{"formula": "a-InGaZnO4 at a low density of 5.53 g/cm³", "case": "O atom (neighbours Ga at 1.80 Å (which has 4 O), Zn at 1.95 Å (4 O), In at 2.08 Å (3 O); 1.72 Å from the defect) at an O vacancy (charge 0; the missing O was bonded to 3 In and 1 Ga; nearest metals In at 2.2 Å, Ga at 2.2 Å, In at 2.4 Å, In at 2.8 Å and In at 3.0 Å)", "xc": "r²SCAN with a full core hole", "remark": "such values missed their lab check; a learned potential made the glass", "O K-edge absorption onset shift relative to the same atom without the defect [eV]": 0.66, "centre-of-gravity shift of the O K-edge absorption spectrum with respect to the same atom in the defect-free cell [eV]": 0.00}
{"formula": "amorphous Ga2O3", "case": "O atom (of a hydroxyl; neighbours Ga at 1.88 Å (which has 4 O), Ga at 2.08 Å (5 O); H at 0.977 Å; 0.98 Å from the defect) at interstitial H (charge +1; as a hydroxyl; nearest metals Ga at 2.4 Å, Ga at 2.5 Å, Ga at 2.5 Å, Ga at 2.7 Å and Ga at 2.8 Å)", "xc": "LAK with a full core hole on r²SCAN geometries", "remark": "such values missed their lab check; a learned potential made the glass", "O K-edge absorption onset shift relative to the same atom without the defect [eV]": 1.42, "centre-of-gravity shift of the O K-edge absorption spectrum with respect to the same atom in the defect-free cell [eV]": 1.25}
{"formula": "amorphous indium gallium zinc oxide with an atomic ratio of In:Ga:Zn = 2:1:1", "case": "O atom (neighbours Zn at 1.87 Å (which has 4 O), In at 2.16 Å (6 O), In at 2.25 Å (5 O), In at 2.26 Å (5 O); 2.75 Å from the defect) at an O vacancy (charge +2; the missing O was bonded to 3 In and 1 Zn; nearest metals In at 2.2 Å, In at 2.2 Å, In at 2.4 Å, Zn at 2.9 Å and In at 3.6 Å)", "xc": "r²SCAN with a full core hole", "remark": "such values missed their lab check; a learned potential made the glass; includes a lasting rearrangement of the glass", "O K-edge absorption onset shift relative to the same atom without the defect [eV]": 0.16, "centre-of-gravity shift of the O K-edge absorption spectrum with respect to the same atom in the defect-free cell [eV]": 0.26}